First-principles data

[HSE] (101̄1)-oriented AgPt surface [R3̄m], film thickness 7.2 Å: work function = 4.85 eV
[HISS] (110)-oriented SrHN surface [Cmcm], film thickness 12.0 Å: calculated smallest direct gap = 2.541 eV
[GGA-PBEsol] ZnO [I4/m], (110) surface, 17.4 Å film: surface formation energy = 0.52 J m-2
[LDA+SOC] RbMgAgTe2, (100) film, about 9 Å thick: E_vac − E_VBM = 4.37 eV
[LDA] L12 Ni₃Ge: atomic volume = 10.6 Å^3/atom
[OFR2] Ta2WCo9, (0001) film, about 12 Å thick ({111} on the underlying cubic axes): work function = 4.98 eV
[MACE-MPA-0 (machine-learned potential)] Ta₂Hf₂SSe₇ [P3m1], Sc_{Ta} (next to 3 S and 3 Se), 1 of 6 replaced (remark: doubtful: it includes the strain energy of another functional's geometry): substitution energy = -2.43 eV
[r²SCAN] (100)-oriented Cu₄Ni₂Ca surface [I4/mmm], film thickness 9.3 Å: average nearest-neighbor distance = 2.450 Å, slab thickness d between the centres of the outermost atoms = 8.548 Å, minimum atomic pair distance r_min = 2.361 Å